Compound	Symmetry	Case	Method	Remark	Formation energy [eV]
Si7C	P-43m	neutral carbon-site vacancy, 32-atom simulation cell, Si-rich chemical potentials	optB88-vdW	doubtful: it includes the strain energy of another functional's geometry	3.39
SnCSi6	P-42m	neutral carbon-site vacancy, pure-element reservoirs, 32-atom supercell	PET-OMat-S (machine-learned potential)	-	0.29
Sn3GeSi8	Cm	neutral silicon-site vacancy (site 1 of 8), pure-element reservoirs, 36-atom supercell	PBE	doubtful: it includes the strain energy of another functional's geometry	1.06
Hf3ZrC4	Pmmm	neutral Hf-on-Zr antisite, 32-atom cell, from the pure elements	r²SCAN	-	-0.16
half-Heusler HfPdSn	-	neutral tin-site vacancy, pure-element reservoirs, 24-atom supercell	PET-OMat-S (machine-learned potential)	-	3.80
cubic RhSi	P2_13	neutral silicon-site vacancy, 32-atom simulation cell, Si-rich chemical potentials	optB88-vdW	doubtful: it includes the strain energy of another functional's geometry	1.31
Mo2SeTe3	P3m1	neutral selenium-site vacancy, pure-element reservoirs, 24-atom supercell	PBE	doubtful: it includes the strain energy of another functional's geometry	3.22
SnGe2Si2	Cm	neutral silicon on the germanium site (next to 3 Si and 1 Sn), pure-element reservoirs, 30-atom supercell	PBEsol	-	0.06
alpha-PbO2-type SnO2	-	neutral interstitial tin, 48-atom simulation cell, O-rich chemical potentials	PBEsol	-	11.19
NbWMo2S8	Pmm2	neutral niobium on the molybdenum site (site 1 of 2), pure-element reservoirs, 24-atom supercell	rev-vdW-DF2	-	-0.56
ZrTi3Si4	Cmc2_1	neutral silicon-site vacancy (site 2 of 3), pure-element reservoirs, 32-atom supercell	PBE	-	2.71
Ge3Si5	Amm2	neutral germanium-site vacancy (site 1 of 2), 32-atom simulation cell, Ge-rich chemical potentials	r²SCAN	doubtful	3.82
Pt3ZnO6	Cmmm	neutral platinum-site vacancy (4-fold site), pure-element reservoirs, 30-atom supercell	r²SCAN	-	3.05
TeSe5	P1	neutral tellurium on the selenium site (site 2 of 6), 36-atom simulation cell, Te-rich chemical potentials	PBE+D3	doubtful: it includes the strain energy of another functional's geometry	0.15
Co3NiSi8	Pmmm	neutral silicon-site vacancy (next to 2 Co and 2 Ni), pure-element reservoirs, 24-atom supercell	PBEsol	-	2.42
MgGeSSe	R3m	neutral germanium-site vacancy, pure-element reservoirs, 28-atom supercell	PBE	-	0.72
GaAl3O6	R3	neutral O vacancy (site 1 of 2), 40-atom cell, from the pure elements	PBE+D4	doubtful: it includes the strain energy of another functional's geometry	5.58
MgZnO2	Pmn21	neutral Zn interstitial, 32-atom cell, from the pure elements	LDA	doubtful: it includes the strain energy of another functional's geometry	2.92
Cd3Hg2S3Se2	R3m	neutral mercury on the selenium site (next to 4 Hg), pure-element reservoirs, 40-atom supercell	r²SCAN	-	2.01
SrZrAs2	R-3m	neutral strontium-site vacancy, pure-element reservoirs, 28-atom supercell	PET-OMAD-S (machine-learned potential)	-	4.02
Nb3CN2	P-6m2	neutral interstitial nitrogen, pure-element reservoirs, 24-atom supercell	PET-OMat-S (machine-learned potential)	-	2.51
RbMg2AsSe	I-4m2	neutral interstitial rubidium, biaxial ε∥ = -1%, (001) plane in the ordered lattice's basis, cell size 25 atoms, μi at pure-element values	r²SCAN	doubtful: it includes the strain energy of another functional's geometry	-0.04
ScAl3C3	P6_3/mmc	neutral oxygen interstitial, pure-element reservoirs, 42-atom supercell	PBEsol	-	0.56
In4GaAlSb6	Pm	neutral In vacancy (site 4 of 4), 24-atom cell, from the pure elements	PW91	doubtful: it includes the strain energy of another functional's geometry	1.95